DFT results

NaMnPaSe4 in Imma
functional: HSE
calculated bandgap: 2.0 eV